Simulation summary

Q: What does SevenNet-0 (machine-learned potential) give for Re2YSiC (#63) (biaxial ε∥ = +1%, (001) plane)?
A: The energy relative to the unstrained cell is 1.930 meV/atom and the mean in-plane stress, positive in tension is 1.947 GPa.